DFT results

A Ga atom (neighbours O at 1.84, 1.87, 1.88 and 1.90 Å; nearest metal Zn at 3.21 Å; 4.65 Å from the defect) at an O vacancy (charge +1; the missing O was bonded to 1 In, 1 Ga and 1 Zn; nearest metals Ga at 1.9 Å, In at 2.1 Å, Zn at 2.7 Å, Zn at 2.8 Å and Zn at 3.4 Å) in a-InGaZnO$_{4}$ (low density, 5.53 g/cc) was studied in LAK on r2SCAN geometries (remark: not checked against measurements; a learned potential made the glass; it may ionize in a larger cell; the isotropic part lacks core polarization; this form is never the stable one in HSE06), where its isotropic ⁶⁹Ga hyperfine coupling equals 79.5 MHz, its principal ⁶⁹Ga hyperfine value (smallest in size) equals 77.0 MHz, its principal ⁶⁹Ga hyperfine value (middle in size) equals 77.3 MHz and its principal ⁶⁹Ga hyperfine value (largest in size) equals 84.3 MHz.
A Ga atom (neighbours O at 1.85, 1.92, 1.94, 2.01 and 2.02 Å; nearest metal Ga at 3.01 Å; 4.06 Å from the defect) at an O vacancy (charge +1; the missing O was bonded to 3 Ga; nearest metals Ga at 1.5 Å, Ga at 1.9 Å, Ga at 2.2 Å, Ga at 3.2 Å and Ga at 3.6 Å) in amorphous oxide of Ga and Zn in the atomic ratio 5:1 was studied in r2SCAN (remark: not checked against measurements; a learned potential made the glass; this method's Ga and In couplings were 30 to 70% too small in two measured radicals; the isotropic part lacks core polarization; this form is never the stable one in HSE06), where its isotropic ⁶⁹Ga hyperfine coupling equals 30.0 MHz, its principal ⁶⁹Ga hyperfine value (smallest in size) equals 27.5 MHz, its principal ⁶⁹Ga hyperfine value (middle in size) equals 28.0 MHz and its principal ⁶⁹Ga hyperfine value (largest in size) equals 34.5 MHz.
A Ga atom (neighbours O at 1.80, 1.86 and 1.89 Å; nearest metal Ga at 2.92 Å; 1.84 Å from the defect) with the most spin in its sphere at an O vacancy (charge +1; the missing O was bonded to 1 In and 3 Ga; nearest metals Ga at 1.8 Å, Ga at 1.8 Å, Ga at 2.3 Å, In at 2.8 Å and Ga at 3.1 Å) in amorphous In-Ga oxide (In:Ga = 1:2) was studied in r2SCAN (remark: not checked against measurements; a learned potential made the glass; this method's Ga and In couplings were 30 to 70% too small in two measured radicals; the isotropic part lacks core polarization; this form is never the stable one in HSE06), where its isotropic ⁶⁹Ga hyperfine coupling equals 2123 MHz, its principal ⁶⁹Ga hyperfine value (smallest in size) equals 2051 MHz, its principal ⁶⁹Ga hyperfine value (middle in size) equals 2053 MHz and its principal ⁶⁹Ga hyperfine value (largest in size) equals 2266 MHz.
A Ga atom (neighbours O at 1.83, 1.93, 1.98, 2.13 and 2.16 Å; nearest metal Ga at 2.99 Å; 3.9 Å from the defect) at an O vacancy (charge +1; the missing O was bonded to 2 Ga and 2 Zn; nearest metals Ga at 1.8 Å, Ga at 1.8 Å, Zn at 2.3 Å, Zn at 2.4 Å and Zn at 3.5 Å) in amorphous oxide of Ga and Zn in the atomic ratio 1:1 was studied in r2SCAN (remark: not checked against measurements; a learned potential made the glass; this method's Ga and In couplings were 30 to 70% too small in two measured radicals; the isotropic part lacks core polarization; this form is never the stable one in HSE06), where its isotropic ⁶⁹Ga hyperfine coupling equals 124 MHz, its principal ⁶⁹Ga hyperfine value (smallest in size) equals 122 MHz, its principal ⁶⁹Ga hyperfine value (middle in size) equals 122 MHz and its principal ⁶⁹Ga hyperfine value (largest in size) equals 129 MHz.
A Ga atom (neighbours O at 1.81, 1.82 and 1.83 Å; nearest metal Ga at 2.75 Å; 1.76 Å from the defect) at an O vacancy (charge +1; the missing O was bonded to 2 Ga and 1 Zn; nearest metals Ga at 1.8 Å, Ga at 1.8 Å, Zn at 2.7 Å, Ga at 3.5 Å and Zn at 3.5 Å) in amorphous In-Ga-Zn oxide (In:Ga:Zn = 2:3:1) was studied in r2SCAN (remark: not checked against measurements; a learned potential made the glass; this method's Ga and In couplings were 30 to 70% too small in two measured radicals; the isotropic part lacks core polarization; this form is never the stable one in HSE06), where its isotropic ⁶⁹Ga hyperfine coupling equals 600 MHz, its principal ⁶⁹Ga hyperfine value (smallest in size) equals 546 MHz, its principal ⁶⁹Ga hyperfine value (middle in size) equals 551 MHz and its principal ⁶⁹Ga hyperfine value (largest in size) equals 704 MHz.
Within r2SCAN, a Ga atom (neighbours O at 1.82, 1.85 and 1.86 Å; nearest metal Zn at 2.97 Å; 2.07 Å from the defect) with the most spin in its sphere at an O vacancy holding two H (charge +1; as one H on metal and a hydroxyl; the missing O was bonded to 2 Ga and 2 Zn; nearest metals Zn at 1.7 Å, Ga at 1.9 Å, Ga at 2.3 Å, Zn at 2.5 Å and Ga at 3.4 Å) in a-In–Ga–Zn–O with cation ratio In:Ga:Zn = 1:3:2 (remark: not checked against measurements; a learned potential made the glass; it may ionize in a larger cell; this method's Ga and In couplings were 30 to 70% too small in two measured radicals; the isotropic part lacks core polarization; this form is never the stable one in HSE06) is found to have an isotropic ⁶⁹Ga hyperfine coupling of 1250 MHz, a principal ⁶⁹Ga hyperfine value (smallest in size) of 1196 MHz, a principal ⁶⁹Ga hyperfine value (middle in size) of 1197 MHz and a principal ⁶⁹Ga hyperfine value (largest in size) of 1359 MHz.
A Ga atom (neighbours O at 1.86, 1.89 and 1.91 Å; nearest metal Ga at 3.13 Å; 1.99 Å from the defect) with the most spin in its sphere at an O vacancy (charge +1; the missing O was bonded to 3 Ga; nearest metals Ga at 2.0 Å, Ga at 2.0 Å, Ga at 2.4 Å, In at 3.4 Å and Ga at 3.7 Å) in amorphous oxide of In and Ga in the atomic ratio 1:1 was studied in HSE06 on r2SCAN geometries (remark: not checked against measurements; a learned potential made the glass; it may ionize in a larger cell; this method's Ga and In couplings were 30 to 70% too small in two measured radicals; the isotropic part lacks core polarization; this form is never the stable one in HSE06), where its isotropic ⁶⁹Ga hyperfine coupling equals 3635 MHz, its principal ⁶⁹Ga hyperfine value (smallest in size) equals 3560 MHz, its principal ⁶⁹Ga hyperfine value (middle in size) equals 3561 MHz and its principal ⁶⁹Ga hyperfine value (largest in size) equals 3785 MHz.
Within r2SCAN, a Ga atom (neighbours O at 1.89, 1.89 and 1.89 Å; nearest metal Ga at 3.03 Å; 2.33 Å from the defect) with the most spin in its sphere at an O vacancy holding one H (charge 0; as H on metal; the missing O was bonded to 3 Ga; nearest metals Ga at 1.6 Å, Ga at 1.9 Å, Ga at 2.3 Å, Ga at 3.4 Å and Ga at 3.6 Å) in amorphous oxide of In and Ga in the atomic ratio 1:5 (remark: not checked against measurements; a learned potential made the glass; this method's Ga and In couplings were 30 to 70% too small in two measured radicals; the isotropic part lacks core polarization; this form is never the stable one in HSE06) is found to have an isotropic ⁶⁹Ga hyperfine coupling of 3172 MHz, a principal ⁶⁹Ga hyperfine value (smallest in size) of 3092 MHz, a principal ⁶⁹Ga hyperfine value (middle in size) of 3094 MHz and a principal ⁶⁹Ga hyperfine value (largest in size) of 3329 MHz.
Within LAK on r2SCAN geometries, a Ga atom (neighbours O at 1.79, 1.84 and 1.87 Å; nearest metal Ga at 2.62 Å; 2.55 Å from the defect) with the most spin in its sphere at an O vacancy (charge +1; the missing O was bonded to 1 Ga and 3 Zn; nearest metals Zn at 2.1 Å, Zn at 2.2 Å, Zn at 2.5 Å, Ga at 2.5 Å and Ga at 3.1 Å) in a-In–Ga–Zn–O with cation ratio In:Ga:Zn = 1:3:6 (remark: not checked against measurements; a learned potential made the glass; the isotropic part lacks core polarization; this form is never the stable one in HSE06) is found to have an isotropic ⁶⁹Ga hyperfine coupling of 992 MHz, a principal ⁶⁹Ga hyperfine value (smallest in size) of 914 MHz, a principal ⁶⁹Ga hyperfine value (middle in size) of 920 MHz and a principal ⁶⁹Ga hyperfine value (largest in size) of 1143 MHz.
Within LAK on r2SCAN geometries, a Ga atom (neighbours O at 1.81, 1.81 and 1.85 Å; nearest metal Zn at 2.62 Å; 2.45 Å from the defect) with the most spin in its sphere at an O vacancy holding one H (charge 0; as H on metal; the missing O was bonded to 3 In and 1 Ga; nearest metals In at 1.8 Å, In at 2.4 Å, Ga at 2.5 Å, In at 3.5 Å and In at 3.6 Å) in a-In–Ga–Zn–O with cation ratio In:Ga:Zn = 2:1:1 (remark: not checked against measurements; a learned potential made the glass; the isotropic part lacks core polarization; this form is never the stable one in HSE06) is found to have an isotropic ⁶⁹Ga hyperfine coupling of 992 MHz, a principal ⁶⁹Ga hyperfine value (smallest in size) of 923 MHz, a principal ⁶⁹Ga hyperfine value (middle in size) of 924 MHz and a principal ⁶⁹Ga hyperfine value (largest in size) of 1127 MHz.
Within r2SCAN, a Ga atom (neighbours O at 1.85, 1.85 and 1.87 Å; H at 1.59 Å; nearest metal Ga at 2.98 Å; 1.59 Å from the defect) at an O vacancy holding two H (charge +1; as one H on metal and a hydroxyl; the missing O was bonded to 3 Ga; nearest metals Ga at 1.9 Å, Ga at 1.9 Å, Ga at 2.5 Å, Ga at 3.3 Å and Ga at 3.5 Å) in amorphous Ga2O3 (remark: not checked against measurements; a learned potential made the glass; this method's Ga and In couplings were 30 to 70% too small in two measured radicals; the isotropic part lacks core polarization; this form is never the stable one in HSE06) is found to have an isotropic ⁶⁹Ga hyperfine coupling of 114 MHz, a principal ⁶⁹Ga hyperfine value (smallest in size) of 110 MHz, a principal ⁶⁹Ga hyperfine value (middle in size) of 110 MHz and a principal ⁶⁹Ga hyperfine value (largest in size) of 122 MHz.
A Ga atom (neighbours O at 1.80, 1.83 and 1.84 Å; nearest metal Zn at 3.08 Å; 1.89 Å from the defect) at an O vacancy (charge +1; the missing O was bonded to 2 Ga and 1 Zn; nearest metals Ga at 1.6 Å, Ga at 1.9 Å, Zn at 2.1 Å, Zn at 3.0 Å and In at 3.2 Å) in a-In–Ga–Zn–O with cation ratio In:Ga:Zn = 2:1:2 was studied in r2SCAN (remark: not checked against measurements; a learned potential made the glass; this method's Ga and In couplings were 30 to 70% too small in two measured radicals; the isotropic part lacks core polarization; this form is never the stable one in HSE06), where its isotropic ⁶⁹Ga hyperfine coupling equals 313 MHz, its principal ⁶⁹Ga hyperfine value (smallest in size) equals 281 MHz, its principal ⁶⁹Ga hyperfine value (middle in size) equals 285 MHz and its principal ⁶⁹Ga hyperfine value (largest in size) equals 374 MHz.
A Ga atom (neighbours O at 1.85, 1.86 and 1.88 Å; nearest metal Ga at 2.92 Å; 1.64 Å from the defect) with the most spin in its sphere at an O vacancy (charge +1; the missing O was bonded to 3 Ga; nearest metals Ga at 1.6 Å, Ga at 1.8 Å, Ga at 2.4 Å, Ga at 3.6 Å and Ga at 3.7 Å) in a-In–Ga–Zn–O with cation ratio In:Ga:Zn = 1:4:1 was studied in r2SCAN (remark: not checked against measurements; a learned potential made the glass; this method's Ga and In couplings were 30 to 70% too small in two measured radicals; the isotropic part lacks core polarization; this form is never the stable one in HSE06), where its isotropic ⁶⁹Ga hyperfine coupling equals 1343 MHz, its principal ⁶⁹Ga hyperfine value (smallest in size) equals 1281 MHz, its principal ⁶⁹Ga hyperfine value (middle in size) equals 1287 MHz and its principal ⁶⁹Ga hyperfine value (largest in size) equals 1461 MHz.
Within HSE06 on r2SCAN geometries, a Ga atom (neighbours O at 1.80, 1.83, 1.84 and 1.89 Å; nearest metal Zn at 2.69 Å; 7.51 Å from the defect) at an O vacancy holding one H (charge 0; as H on metal; the missing O was bonded to 1 Ga and 3 Zn; nearest metals Ga at 1.7 Å, Zn at 2.2 Å, Zn at 2.3 Å, Zn at 2.7 Å and Zn at 3.3 Å) in amorphous oxide of Ga and Zn in the atomic ratio 1:5 (remark: not checked against measurements; a learned potential made the glass; it may ionize in a larger cell; this method's Ga and In couplings were 30 to 70% too small in two measured radicals; the isotropic part lacks core polarization; this form is never the stable one in HSE06) is found to have an isotropic ⁶⁹Ga hyperfine coupling of 45.3 MHz, a principal ⁶⁹Ga hyperfine value (smallest in size) of 43.3 MHz, a principal ⁶⁹Ga hyperfine value (middle in size) of 43.4 MHz and a principal ⁶⁹Ga hyperfine value (largest in size) of 49.3 MHz.
Within r2SCAN, a Ga atom (neighbours O at 1.81, 1.84, 1.87 and 1.91 Å; nearest metal Zn at 2.77 Å; 4.71 Å from the defect) at an O vacancy (charge +1; the missing O was bonded to 2 Ga and 1 Zn; nearest metals Zn at 1.9 Å, Ga at 2.1 Å, Ga at 2.3 Å, Ga at 3.5 Å and Zn at 3.8 Å) in amorphous Ga-Zn oxide (Ga:Zn = 2:1) (remark: not checked against measurements; a learned potential made the glass; this method's Ga and In couplings were 30 to 70% too small in two measured radicals; the isotropic part lacks core polarization; this form is never the stable one in HSE06) is found to have an isotropic ⁶⁹Ga hyperfine coupling of 37.2 MHz, a principal ⁶⁹Ga hyperfine value (smallest in size) of 34.9 MHz, a principal ⁶⁹Ga hyperfine value (middle in size) of 35.3 MHz and a principal ⁶⁹Ga hyperfine value (largest in size) of 41.4 MHz.
Within HSE06 on r2SCAN geometries, a Ga atom (neighbours O at 1.81, 1.85 and 1.97 Å; nearest metal Ga at 2.87 Å; 1.75 Å from the defect) with the most spin in its sphere at an O vacancy (charge +1; the missing O was bonded to 1 In and 2 Ga; nearest metals Ga at 1.7 Å, In at 2.0 Å, Ga at 2.4 Å, Zn at 2.7 Å and Ga at 3.6 Å) in a-In–Ga–Zn–O with cation ratio In:Ga:Zn = 1:2:1 (remark: not checked against measurements; a learned potential made the glass; this method's Ga and In couplings were 30 to 70% too small in two measured radicals; the isotropic part lacks core polarization; this form is never the stable one in HSE06) is found to have an isotropic ⁶⁹Ga hyperfine coupling of 1525 MHz, a principal ⁶⁹Ga hyperfine value (smallest in size) of 1462 MHz, a principal ⁶⁹Ga hyperfine value (middle in size) of 1465 MHz and a principal ⁶⁹Ga hyperfine value (largest in size) of 1649 MHz.
A Ga atom (neighbours O at 1.83, 1.85, 1.86 and 1.94 Å; nearest metal Zn at 2.87 Å; 4.58 Å from the defect) at an O vacancy (charge +1; the missing O was bonded to 1 In, 1 Ga and 2 Zn; nearest metals Zn at 1.8 Å, Ga at 1.9 Å, In at 2.2 Å, Zn at 2.4 Å and In at 3.4 Å) in a-In–Ga–Zn–O with cation ratio In:Ga:Zn = 1:1:2 was studied in LAK on r2SCAN geometries (remark: not checked against measurements; a learned potential made the glass; it may ionize in a larger cell; the isotropic part lacks core polarization; this form is never the stable one in HSE06), where its isotropic ⁶⁹Ga hyperfine coupling equals 109 MHz, its principal ⁶⁹Ga hyperfine value (smallest in size) equals 106 MHz, its principal ⁶⁹Ga hyperfine value (middle in size) equals 107 MHz and its principal ⁶⁹Ga hyperfine value (largest in size) equals 115 MHz.
Within LAK on r2SCAN geometries, a Ga atom (neighbours O at 1.81, 1.83, 1.86 and 1.91 Å; nearest metal Zn at 2.91 Å; 3.21 Å from the defect) at interstitial H (charge 0; as H on metal; nearest metals Zn at 1.7 Å, Zn at 1.9 Å, Zn at 2.9 Å, Zn at 3.0 Å and Ga at 3.1 Å) in amorphous oxide of Ga and Zn in the atomic ratio 1:2 (remark: a learned potential made the glass; the isotropic part lacks core polarization; this form is never the stable one in HSE06) is found to have an isotropic ⁶⁹Ga hyperfine coupling of -42.8 MHz, a principal ⁶⁹Ga hyperfine value (smallest in size) of -40.7 MHz, a principal ⁶⁹Ga hyperfine value (middle in size) of -43.5 MHz and a principal ⁶⁹Ga hyperfine value (largest in size) of -44.1 MHz.